DFT results

compound  space group  case  method  remark  result
4H-CSi  P6₃mc  Co_Si, 4H polytype, charge 0, spin 1/2, on the hexagonal site of Si, about Cs symmetry, nucleus: Si with 4 C at 1.88 to 1.90 Å, 3.08 Å from the atom with the most spin, mean of 2 alike  r2SCAN on HSE06 geometries  may be spin-contaminated  net spin on the atom (in its Voronoi cell) 0.003 electrons
Si  -  C_Si–V_Si, charge +1, spin 1/2, about C3v symmetry, nucleus: Si with 4 Si at 2.35 to 2.36 Å, 5.55 Å from the atom with the most spin, mean of 3 alike  HSE06  sensitive to the k-mesh  net spin on the atom (in its Voronoi cell) 0.013 electrons; net s spin on the atom (in its PAW sphere) 0.001 electrons; net p spin on the atom (in its PAW sphere) 0.005 electrons
baddeleyite-type HfO₂  -  Ti_Hf–V_O, charge +1, spin 1/2, on the O site with 3 Hf at a mean 2.08 Å, about C1 symmetry, nucleus: Hf with 6 O at 2.00 to 2.21 Å, 3.56 Å from the atom with the most spin  DD-PBE0 on HSE06 geometries  -  net spin on the atom (in its Voronoi cell) 0.018 electrons